Ag3Ta5 (Cmm2) was studied in rMS-RPBEl (remark: doubtful: it includes the strain energy of another functional's geometry), where its formation energy equals 0.15 eV/atom. RhNi5Cu4 (P4/mmm) was studied in SOGGA, where its formation energy equals 0.05 eV/atom. Within hybrid DFT (HSE06), SnCu4Sb (P4mm) is found to have a formation energy of -0.03 eV/atom. Within DFT (r2SCAN), Ba2PtNiZn6 (Fm-3m) is found to have a formation energy of -0.37 eV/atom.